Simulation summary

Q: What does r2SCAN meta-GGA give for an O atom (bonded to 1 Ga and 2 Zn; to 1 Ga and 3 Zn without the defect; 1.60 Å from the defect) at interstitial H (charge -1; as a hydroxyl; nearest metals Ga at 2.2 Å, Zn at 2.4 Å, In at 2.7 Å, Ga at 2.8 Å and Zn at 2.9 Å) in low-density amorphous structure of InGaZnO4 at 5.53 grams per cubic centimetre (remark: not checked against measurements; a learned potential made the glass; metals trap two of the electrons, and in HSE06 such forms are almost never as stable as charge +1; includes a lasting rearrangement of the glass; without the cell's charged background, about 0.2 eV higher per unit of positive charge; with the core hole its sign may differ)?
A: The O 1s XPS binding energy shift (initial-state approximation) referenced to the mean of all O sites in the defect-free film is -0.59 eV and the defect-induced initial-state shift in the O 1s binding energy of the same atom is -0.53 eV.